Calculated properties

Q: What does r²SCAN on HSE06 geometries give for Pd on Si's site in 4H-SiC (P63mc) (4H polytype, charge -2, spin 1, on the hexagonal site of Si, about C3v symmetry, nucleus: C with 3 Si at 1.80 Å and 1 Pd at 2.14 Å, 2.14 Å from the atom with the most spin) (remark: the ground state is unsure; in a test radical the isotropic part was over 25% off the all-electron value)?
A: The isotropic HFCC for ¹³C is -1.79 MHz and the b(¹³C) (where A∥ = a + 2b) is -0.41 MHz.

Task: estimate the PBEsol on HSE06 geometries result for Se on C's site in C (Fd-3m) (charge +1, spin 1/2, about Cs symmetry, nucleus: C with 4 C at 1.52 to 1.56 Å, 2.46 Å from the atom with the most spin).
Answer: isotropic HFCC for ¹³C 43.3 MHz, b(¹³C) (where A∥ = a + 2b) 0.68 MHz and atomic spin population (Voronoi partitioning) 0.023 electrons